RuRh5Al6 (Immm), (001) surface, 18.9 Å film by r2SCAN meta-GGA => density of states N(E) averaged over approximately E_F ± 0.2 eV 0.258 states/eV per atom
tetragonal SnRh2BaAs (No. 107), Zn(As) defect, substituted fraction x = 1/5 by r²SCAN+SOC (remark: doubtful: it includes the strain energy of another functional's geometry) => energy of substitution 1.34 eV
monoclinic ordered Sn0.6Ge0.4 (No. 8), V(Sn)^{0} defect (site 1 of 6), supercell size: 30 atoms, chemical potential limit: Ge-rich by vdW-DF-cx (remark: doubtful: it includes the strain energy of another functional's geometry) => E_f 1.19 eV
trigonal Pt2Sn3S10 (No. 164), Sn(i)^{0} defect, 45-atom supercell by DFT-LDA (remark: doubtful) => net spin magnetic moment per cell 0.002 μ_B
Zr2InN (P63/mmc), Sc substituting for Zr, 1 in 16 by MS-PBEl (remark: doubtful: it includes the strain energy of another functional's geometry) => energy of substitution -0.25 eV
tetragonal SrClBr (No. 129), Br(i)^{0} defect, 24-atom supercell by r²SCAN+rVV10 => net spin magnetic moment per cell 1 μ_B, largest atomic spin magnetic moment 0.302 μ_B
monoclinic AlIn5P3Sb3 (No. 8), Sn(Sb) defect (next to 4 In), substituted fraction x = 1/9 by r2SCAN meta-GGA => a 14.48 angstrom, b 4.298 angstrom, lattice parameter c 12.47 angstrom, average distance from the dopant site to its 4 nearest neighbors 2.754 angstrom, ΔV_atom/V_atom -0.056 %
monoclinic ordered Mg0.5Hg0.25Zn0.25Se0.75S0.25 (No. 8) by PET-OMat-S (machine-learned potential) => cell volume per atom 26.0 Å3/atom
monoclinic Sn2HfGeO8 (No. 8), V(O)^{0} defect (site 1 of 8), 36-atom supercell by DFT-LDA => computed largest gap near E_F 2.351 eV, computed energy gap between occupied and unoccupied states 2.351 eV
rhombohedral Pd2Te3 (No. 167), (10-11) facet, 11.5 Å thick layer by HISS => density of states N(E) averaged over approximately E_F ± 0.2 eV 0.382 states/eV per atom
tetragonal rutile VO2, Br(O) defect, substituted fraction x = 1/16 by r2SCAN meta-GGA (remark: doubtful: the cells may differ in a second way, such as a distortion that only some of them made, so their differences needn't come from the stated change) => a 4.801 angstrom, lattice parameter c 2.882 angstrom, average distance from the dopant site to its 3 nearest neighbors 2.496 angstrom, ΔV_atom/V_atom 12.61 %
tetragonal Au2RhY (No. 123), V(Rh)^{0} defect, 32-atom simulation cell, with respect to the elemental phases by PET-MAD-S 1.6 (machine-learned potential) => E_f 1.04 eV
orthorhombic CuPd2Zr (No. 59), Ta(Zr) defect, substituted fraction x = 1/8 by DFT (PBEsol) => energy of substitution 1.05 eV
RhSbO4 (P21/c) by DSH => computed largest gap near E_F 3.234 eV, computed energy gap between occupied and unoccupied states 3.234 eV
tetragonal ordered TiIrCoGa0.5Al0.5 (No. 115), Al(Ga)^{0} defect, 32-atom supercell by PBEsol+DMFT => long-time d-shell moment in the paramagnet (maximum over sites) 0.690 μ_B, largest unscreened (instantaneous) d-shell local moment 1.544 μ_B
Ca5ZnIn4 (P4/mmm), (110) surface, 10.7 Å film by r2SCAN meta-GGA (remark: doubtful: the cells may differ in a second way, such as a distortion that only some of them made, so their differences needn't come from the stated change) => density of states N(E) averaged over approximately E_F ± 0.2 eV 0.514 states/eV per atom
CuHg2GaTe3S (Cm) by SevenNet-0 (machine-learned potential) => transverse wave speed c_T in a polycrystalline solid 1.271 km/s, Debye temperature from elastic wave velocities 137.7 K
Sc2ZnO4 (Fd-3m), Ga substituting for Sc, 1 in 8 by DFT (PBEsol) => computed largest gap near E_F 3.123 eV, computed energy gap between occupied and unoccupied states 3.123 eV
cubic Mg6Si2N (No. 225), (111) facet, 4.9 Å thick layer by DFT (PBEsol) => surface energy σ 0.84 J/m²
orthorhombic Mg5Sb (No. 65), (100) facet, 11.1 Å thick layer by HSE06 hybrid DFT (remark: doubtful: it includes the strain energy of another functional's geometry) => surface energy σ 0.61 J/m²
AgInSe2 (R-3m), Mn substituting for Ag, 25% Mn by PBEsol+DMFT => long-time d-shell moment in the paramagnet (maximum over sites) 4.788 μ_B, largest unscreened (instantaneous) d-shell local moment 4.812 μ_B
cubic Y2CaO4 (No. 227) by optB88-vdW => computed largest gap near E_F 4.218 eV, computed energy gap between occupied and unoccupied states 4.218 eV
Mn5Si3-type Zr5Si3 (No. 193), Cd(Zr) defect (15-fold site), substituted fraction x = 1/20 by SOGGA11 (remark: doubtful: it includes the strain energy of another functional's geometry) => energy of substitution 1.72 eV
tetragonal BiSn2Ga2 (No. 139), (101) facet, 7.5 Å thick layer by DFT-LDA (remark: doubtful) => density of states N(E) averaged over approximately E_F ± 0.2 eV 0.445 states/eV per atom